Relaxed structures from a DFT study of the Ga vacancy at the P core of the Lomer edge dislocation in GaP (F-43m)

They can include metastable forms and reference structures, such as a clean host or a free molecule. Learned potentials proposed many of the starting structures, and made any amorphous part.

The defect in the dipole's cell (Ga279P280, charge -3), relaxed in r2SCAN:
559
Lattice="19.1433 -19.3605 -1.9294 19.1434 19.3605 1.9258 0 0 15.4207" pbc="T T T"
Ga 26.906 -0.747 -0.05
Ga 19.122 -17.292 -0.002
P 17.312 -15.856 -0.002
P 21.154 -15.919 -0.003
Ga 19.65 -11.762 -0.002
Ga 23.483 -11.812 -0.003
Ga 15.892 -11.668 -0.002
Ga 12.115 -11.525 -0.002
P 25.484 -10.475 -0.003
P 21.59 -10.385 -0.002
P 14.052 -10.272 -0.002
P 17.809 -10.332 -0.003
P 10.214 -10.219 -0.001
Ga 8.296 -6.406 -0.001
Ga 12.122 -6.41 -0.001
Ga 15.878 -6.305 -0.001
Ga 19.61 -6.212 -0.005
Ga 23.468 -6.215 -0.006
Ga 27.398 -6.164 -0.009
Ga 31.323 -6.164 -0.01
P 10.211 -5.152 -0.001
P 6.46 -5.013 0
P 13.961 -5.019 -0.001
P 17.67 -4.837 -0.001
P 21.492 -4.825 -0.006
P 25.38 -4.799 -0.011
P 33.335 -4.778 -0.007
P 29.37 -4.723 -0.015
Ga 9.009 -1.181 -0.001
Ga 11.434 -1.183 -0.001
Ga 5.323 -0.783 0
Ga 15.133 -0.781 0
Ga 1.459 -0.705 0.001
Ga 19.026 -0.679 0.01
Ga 35.859 -0.664 -0.002
Ga 31.936 -0.597 0
Ga 22.918 -0.625 0.058
P 24.907 0.663 0.067
Ga 25.571 5.094 0.576
P 18.776 -18.641 1.927
Ga 21.375 -14.551 1.923
Ga 17.56 -14.496 1.922
P 23.391 -13.209 1.924
P 19.526 -13.13 1.922
P 15.8 -12.996 1.922
Ga 10.202 -8.954 1.935
Ga 14.056 -8.975 1.925
Ga 17.822 -8.99 1.926
Ga 21.601 -8.995 1.926
Ga 25.485 -9.042 1.925
P 8.268 -7.691 1.929
P 12.14 -7.695 1.932
P 15.939 -7.627 1.926
P 19.694 -7.585 1.926
P 23.537 -7.62 1.926
P 27.418 -7.595 1.925
Ga 10.216 -3.875 1.928
Ga 6.582 -3.706 1.928
Ga 13.853 -3.709 1.928
Ga 17.498 -3.47 1.926
Ga 21.322 -3.453 1.925
Ga 25.273 -3.411 1.926
Ga 33.462 -3.379 1.924
Ga 29.379 -3.306 1.925
P 8.461 -2.42 1.927
P 11.975 -2.424 1.928
P 4.919 -2.121 1.928
P 15.519 -2.128 1.927
P 19.324 -2.058 1.926
P 23.198 -2.067 1.926
P 27.245 -2.028 1.925
P 35.546 -2.032 1.924
P 31.543 -1.947 1.925
Ga 7.857 1.836 1.927
Ga 12.584 1.832 1.926
P 25.174 1.872 1.924
Ga 3.864 2.019 1.927
Ga 16.577 2.032 1.926
Ga 27.52 2.137 1.924
Ga 34.452 2.13 1.924
Ga 20.543 2.185 1.926
Ga 30.847 2.603 1.924
P 10.209 2.977 1.927
P 5.977 3.328 1.927
P 14.443 3.332 1.926
P 18.411 3.458 1.926
P 22.301 3.622 1.926
P 32.834 3.77 1.924
P 28.993 3.958 1.924
Ga 8.264 7.404 1.927
Ga 12.143 7.405 1.927
Ga 16.058 7.559 1.928
Ga 19.859 7.639 1.925
Ga 23.585 7.746 1.926
Ga 27.429 7.889 1.925
P 10.203 8.863 1.927
P 14.06 8.893 1.928
P 17.929 9.014 1.925
P 21.691 9.086 1.926
P 25.467 9.116 1.925
Ga 23.682 13.062 1.925
Ga 16.094 13.158 1.924
Ga 19.955 13.152 1.925
P 18.078 14.543 1.925
P 21.896 14.533 1.926
Ga 25.57 5.096 3.273
Ga 12.098 -11.549 3.825
P 10.174 -10.275 3.842
P 14.037 -10.286 3.841
Ga 19.025 -0.68 3.842
Ga 35.858 -0.663 3.85
Ga 22.916 -0.625 3.794
Ga 31.936 -0.596 3.849
P 24.905 0.664 3.783
P 20.851 0.751 3.828
Ga 18.168 4.827 3.843
Ga 21.899 4.931 3.776
Ga 32.997 5.088 3.848
Ga 29.232 5.301 3.803
P 23.69 6.403 3.821
P 31.194 6.513 3.822
P 27.336 6.561 3.81
Ga 25.483 10.402 3.847
Ga 19.152 -17.292 3.854
P 21.173 -15.917 3.853
P 17.362 -15.844 3.853
Ga 19.646 -11.766 3.851
Ga 23.483 -11.812 3.851
Ga 15.886 -11.673 3.85
P 25.485 -10.476 3.851
P 21.587 -10.388 3.852
P 17.804 -10.335 3.852
Ga 8.296 -6.409 3.858
Ga 12.122 -6.412 3.862
Ga 15.878 -6.307 3.854
Ga 19.61 -6.212 3.856
Ga 23.468 -6.214 3.856
Ga 27.398 -6.163 3.859
Ga 31.323 -6.163 3.86
P 10.211 -5.154 3.857
P 6.462 -5.012 3.857
P 13.96 -5.02 3.858
P 17.67 -4.838 3.853
P 21.492 -4.825 3.857
P 25.381 -4.799 3.862
P 33.335 -4.777 3.856
P 29.371 -4.722 3.865
Ga 9.009 -1.179 3.854
Ga 11.435 -1.181 3.855
Ga 5.323 -0.782 3.855
Ga 15.133 -0.781 3.853
Ga 1.458 -0.704 3.855
Ga 26.905 -0.747 3.9
P 7.429 0.518 3.855
P 13.015 0.514 3.854
P 3.514 0.672 3.856
P 16.939 0.675 3.85
P 34.046 0.794 3.858
P 28.314 1.142 3.923
P 30.509 1.267 3.855
Ga 10.208 4.444 3.853
Ga 6.142 4.712 3.854
Ga 14.269 4.717 3.852
P 8.242 5.958 3.854
P 12.164 5.959 3.853
P 16.148 6.163 3.853
P 19.962 6.301 3.86
Ga 10.209 10.308 3.855
Ga 14.071 10.322 3.855
Ga 17.941 10.385 3.858
Ga 21.718 10.391 3.863
P 12.145 11.77 3.855
P 16.01 11.76 3.857
P 19.852 11.795 3.861
P 23.605 11.754 3.856
Ga 18.26 15.915 3.855
Ga 22.088 15.887 3.855
P 20.267 17.304 3.854
P 25.746 3.823 5.47
Ga 24.177 2.157 5.667
Ga 27.64 2.546 5.726
P 22.19 3.576 5.726
Ga 27.371 7.82 5.75
P 18.774 -18.639 5.78
Ga 21.385 -14.55 5.781
Ga 17.578 -14.494 5.782
P 23.398 -13.207 5.78
P 19.539 -13.127 5.782
P 15.82 -12.992 5.783
Ga 10.188 -8.993 5.779
Ga 14.048 -8.987 5.773
Ga 17.82 -8.992 5.781
Ga 21.6 -8.996 5.781
Ga 25.483 -9.045 5.78
P 8.272 -7.702 5.783
P 12.124 -7.719 5.781
P 15.932 -7.634 5.778
P 19.692 -7.586 5.783
P 23.536 -7.622 5.783
P 27.415 -7.6 5.781
Ga 10.216 -3.874 5.783
Ga 6.582 -3.704 5.783
Ga 13.853 -3.709 5.784
Ga 17.498 -3.469 5.778
Ga 21.338 -3.412 5.767
Ga 25.257 -3.395 5.793
Ga 33.458 -3.373 5.784
Ga 29.373 -3.291 5.801
P 8.461 -2.419 5.782
P 11.974 -2.423 5.783
P 4.919 -2.119 5.783
P 15.518 -2.126 5.782
P 19.319 -2.047 5.773
P 23.208 -1.989 5.754
P 27.215 -2.016 5.846
P 35.543 -2.026 5.78
P 31.538 -1.937 5.783
Ga 7.862 1.837 5.782
Ga 12.582 1.833 5.78
Ga 3.877 2.02 5.783
Ga 16.565 2.025 5.775
Ga 20.445 2.088 5.767
Ga 34.53 2.128 5.78
Ga 30.988 2.559 5.782
P 10.212 2.978 5.781
P 5.986 3.33 5.782
P 14.443 3.333 5.779
P 18.4 3.455 5.771
P 32.93 3.769 5.779
P 29.316 4.084 5.756
Ga 8.266 7.403 5.781
Ga 12.148 7.404 5.781
Ga 16.069 7.554 5.78
Ga 19.88 7.628 5.789
Ga 23.653 7.688 5.757
P 10.207 8.861 5.782
P 14.068 8.889 5.782
P 17.945 9.003 5.79
P 21.737 9.038 5.78
P 25.471 9.115 5.778
Ga 23.686 13.061 5.784
Ga 16.094 13.16 5.786
Ga 19.956 13.153 5.789
P 18.079 14.543 5.787
P 21.898 14.532 5.784
Ga 25.637 5.036 7.561
Ga 19.151 -17.294 7.708
P 21.174 -15.917 7.708
P 17.358 -15.85 7.709
Ga 19.653 -11.761 7.709
Ga 23.487 -11.811 7.708
Ga 15.896 -11.668 7.71
Ga 12.12 -11.531 7.709
P 25.488 -10.475 7.708
P 21.592 -10.385 7.709
P 10.175 -10.287 7.71
P 14.054 -10.272 7.709
P 17.812 -10.33 7.711
Ga 8.298 -6.412 7.709
Ga 12.117 -6.425 7.709
Ga 15.874 -6.312 7.708
Ga 19.615 -6.2 7.705
Ga 23.462 -6.211 7.711
Ga 27.393 -6.161 7.705
Ga 31.321 -6.166 7.707
P 10.212 -5.157 7.709
P 6.464 -5.015 7.709
P 13.955 -5.028 7.709
P 17.665 -4.837 7.706
P 21.497 -4.802 7.702
P 25.37 -4.795 7.718
P 33.331 -4.774 7.71
P 29.367 -4.731 7.712
Ga 9.007 -1.179 7.709
Ga 11.431 -1.181 7.709
Ga 5.322 -0.78 7.71
Ga 15.121 -0.782 7.707
Ga 1.456 -0.702 7.71
Ga 18.989 -0.693 7.704
Ga 35.844 -0.659 7.706
Ga 22.888 -0.63 7.695
Ga 26.772 -0.584 7.72
Ga 31.897 -0.578 7.712
P 7.428 0.52 7.709
P 13.008 0.516 7.709
P 3.514 0.673 7.71
P 16.922 0.675 7.705
P 20.809 0.734 7.7
P 24.687 0.847 7.651
P 34.035 0.806 7.704
P 28.19 1.305 7.698
P 30.432 1.285 7.706
Ga 10.213 4.444 7.709
Ga 6.147 4.712 7.71
Ga 14.278 4.714 7.708
Ga 18.181 4.814 7.703
Ga 21.968 4.868 7.685
Ga 33.024 5.086 7.707
Ga 29.323 5.334 7.686
P 8.247 5.958 7.71
P 12.173 5.958 7.709
P 16.163 6.159 7.708
P 20.01 6.252 7.708
P 23.728 6.366 7.685
P 27.388 6.54 7.68
P 31.255 6.554 7.698
Ga 10.211 10.305 7.711
Ga 14.078 10.315 7.71
Ga 17.947 10.383 7.715
Ga 21.738 10.364 7.711
Ga 25.488 10.391 7.71
P 23.612 11.744 7.711
P 12.153 11.759 7.712
P 16.015 11.757 7.714
P 19.869 11.778 7.712
Ga 18.258 15.92 7.712
Ga 22.088 15.89 7.71
P 20.266 17.306 7.709
P 18.774 -18.641 9.635
Ga 21.385 -14.551 9.635
Ga 17.578 -14.494 9.636
P 23.398 -13.208 9.635
P 19.539 -13.127 9.635
P 15.82 -12.994 9.636
Ga 10.188 -8.993 9.64
Ga 14.05 -8.985 9.645
Ga 17.824 -8.985 9.638
Ga 21.598 -8.995 9.637
Ga 25.483 -9.041 9.635
P 8.272 -7.702 9.636
P 12.124 -7.718 9.637
P 15.933 -7.631 9.64
P 19.696 -7.575 9.637
P 23.531 -7.622 9.636
P 27.416 -7.597 9.635
Ga 10.214 -3.875 9.635
Ga 6.581 -3.705 9.635
Ga 13.85 -3.709 9.633
Ga 17.492 -3.471 9.635
Ga 21.33 -3.419 9.635
Ga 25.248 -3.368 9.636
Ga 33.448 -3.361 9.633
Ga 29.343 -3.265 9.633
P 8.459 -2.419 9.635
P 11.973 -2.423 9.636
P 4.918 -2.119 9.636
P 15.514 -2.125 9.634
P 19.311 -2.049 9.635
P 23.191 -2.002 9.636
P 35.54 -2.027 9.632
P 27.171 -1.93 9.635
P 31.524 -1.927 9.634
Ga 7.862 1.836 9.637
Ga 12.579 1.832 9.637
Ga 3.877 2.018 9.638
Ga 16.559 2.02 9.636
Ga 20.425 2.073 9.636
Ga 24.189 2.137 9.635
Ga 34.52 2.126 9.635
Ga 27.663 2.572 9.636
Ga 30.97 2.558 9.634
P 10.213 2.978 9.637
P 5.986 3.329 9.637
P 14.443 3.331 9.636
P 18.396 3.45 9.637
P 22.201 3.529 9.636
P 25.746 3.812 9.635
P 32.919 3.763 9.635
P 29.327 4.113 9.635
Ga 8.269 7.403 9.638
Ga 12.153 7.402 9.638
Ga 16.077 7.551 9.638
Ga 19.897 7.606 9.636
Ga 23.665 7.661 9.636
Ga 27.379 7.794 9.636
P 10.21 8.86 9.638
P 14.075 8.886 9.638
P 17.961 8.991 9.636
P 21.752 9.02 9.636
P 25.48 9.094 9.636
Ga 19.96 13.149 9.636
Ga 23.687 13.061 9.636
Ga 16.092 13.163 9.638
P 18.082 14.541 9.637
P 21.899 14.532 9.636
Ga 19.152 -17.293 11.562
P 21.174 -15.918 11.563
P 17.363 -15.844 11.565
Ga 19.645 -11.766 11.565
Ga 23.482 -11.812 11.563
Ga 15.886 -11.672 11.566
Ga 12.098 -11.548 11.593
P 25.484 -10.476 11.562
P 21.585 -10.389 11.564
P 10.174 -10.275 11.577
P 14.037 -10.285 11.576
P 17.805 -10.334 11.563
Ga 8.295 -6.408 11.561
Ga 12.122 -6.411 11.556
Ga 15.88 -6.304 11.564
Ga 19.617 -6.197 11.567
Ga 23.464 -6.209 11.56
Ga 27.393 -6.159 11.565
Ga 31.32 -6.165 11.561
P 10.21 -5.154 11.562
P 6.461 -5.012 11.562
P 13.961 -5.019 11.56
P 17.67 -4.832 11.565
P 21.499 -4.801 11.569
P 25.371 -4.793 11.554
P 33.331 -4.775 11.556
P 29.367 -4.729 11.557
Ga 9.006 -1.181 11.564
Ga 11.43 -1.183 11.564
Ga 5.322 -0.782 11.565
Ga 15.119 -0.784 11.564
Ga 1.456 -0.704 11.565
Ga 18.988 -0.694 11.567
Ga 35.845 -0.661 11.561
Ga 22.887 -0.63 11.578
Ga 26.772 -0.585 11.55
Ga 31.898 -0.58 11.557
P 7.428 0.518 11.565
P 13.008 0.515 11.564
P 3.515 0.672 11.566
P 16.921 0.674 11.566
P 20.808 0.734 11.573
P 24.687 0.847 11.619
P 34.036 0.805 11.566
P 28.191 1.304 11.572
P 30.432 1.283 11.562
Ga 10.213 4.443 11.565
Ga 6.147 4.712 11.565
Ga 14.279 4.713 11.566
Ga 18.182 4.812 11.571
Ga 21.967 4.868 11.586
Ga 33.023 5.085 11.563
Ga 29.322 5.333 11.584
P 8.247 5.957 11.565
P 12.173 5.957 11.564
P 16.164 6.157 11.565
P 20.01 6.252 11.563
P 23.728 6.365 11.587
P 27.388 6.539 11.591
P 31.255 6.554 11.572
Ga 10.21 10.306 11.564
Ga 14.077 10.318 11.564
Ga 17.948 10.382 11.558
Ga 21.738 10.365 11.561
Ga 25.488 10.391 11.562
P 23.613 11.745 11.56
P 12.15 11.761 11.564
P 16.016 11.757 11.561
P 19.869 11.778 11.56
Ga 18.256 15.921 11.562
Ga 22.087 15.89 11.562
P 20.265 17.307 11.563
Ga 25.636 5.035 11.71
P 27.216 -2.016 13.425
P 18.777 -18.642 13.49
Ga 21.375 -14.551 13.492
Ga 17.561 -14.496 13.496
P 23.391 -13.209 13.491
P 19.527 -13.13 13.495
P 15.8 -12.996 13.494
Ga 10.202 -8.954 13.484
Ga 14.056 -8.974 13.493
Ga 17.822 -8.99 13.489
Ga 21.601 -8.995 13.49
Ga 25.482 -9.044 13.489
P 8.268 -7.691 13.49
P 12.14 -7.694 13.486
P 15.939 -7.626 13.491
P 19.693 -7.585 13.487
P 23.536 -7.621 13.487
P 27.414 -7.599 13.488
Ga 10.216 -3.875 13.491
Ga 6.581 -3.706 13.492
Ga 13.852 -3.709 13.491
Ga 17.498 -3.467 13.496
Ga 21.339 -3.411 13.504
Ga 25.258 -3.395 13.479
Ga 33.459 -3.375 13.485
Ga 29.374 -3.291 13.47
P 8.46 -2.42 13.492
P 11.974 -2.424 13.491
P 4.918 -2.121 13.492
P 15.517 -2.126 13.492
P 19.32 -2.046 13.5
P 23.209 -1.989 13.519
P 35.543 -2.028 13.489
P 31.538 -1.938 13.486
Ga 7.862 1.835 13.493
Ga 12.582 1.832 13.494
Ga 3.878 2.018 13.493
Ga 16.565 2.024 13.497
Ga 20.445 2.088 13.507
Ga 34.532 2.127 13.489
Ga 27.64 2.544 13.545
Ga 30.988 2.558 13.486
P 10.212 2.978 13.493
P 5.986 3.329 13.493
P 14.443 3.332 13.494
P 18.4 3.455 13.502
P 22.19 3.576 13.545
P 32.93 3.767 13.49
P 29.316 4.083 13.513
Ga 8.265 7.402 13.492
Ga 12.149 7.403 13.492
Ga 16.069 7.554 13.491
Ga 19.88 7.627 13.483
Ga 23.653 7.688 13.515
Ga 27.371 7.82 13.521
P 10.206 8.86 13.491
P 14.068 8.888 13.49
P 17.946 9.003 13.483
P 21.737 9.038 13.492
P 25.471 9.115 13.493
Ga 23.685 13.061 13.487
Ga 16.091 13.162 13.487
Ga 19.955 13.154 13.484
P 18.077 14.544 13.487
P 21.897 14.532 13.488
Ga 24.177 2.157 13.603
P 25.747 3.822 13.801
P 28.315 1.141 15.347
P 7.429 0.517 15.42
P 13.015 0.513 15.42
P 3.515 0.671 15.42
P 16.94 0.674 15.422
P 20.854 0.75 15.445
P 34.047 0.793 15.412
P 30.51 1.267 15.414
Ga 10.207 4.444 15.421
Ga 6.142 4.712 15.421
Ga 14.269 4.717 15.421
Ga 18.166 4.828 15.43
Ga 32.997 5.088 15.42
P 8.241 5.958 15.42
P 12.164 5.959 15.42
P 16.146 6.165 15.421
P 19.962 6.3 15.411
P 31.194 6.513 15.447
Ga 10.208 10.306 15.418
Ga 14.073 10.316 15.418
Ga 17.941 10.386 15.413
Ga 21.718 10.39 15.409
Ga 25.483 10.402 15.424
P 12.149 11.76 15.417
P 16.009 11.759 15.414
P 19.852 11.795 15.411
P 23.605 11.754 15.415
Ga 18.258 15.917 15.417
Ga 22.087 15.887 15.417
P 20.266 17.305 15.419
Ga 21.9 4.93 15.496
Ga 29.233 5.3 15.466
P 23.69 6.402 15.451
P 27.336 6.56 15.461
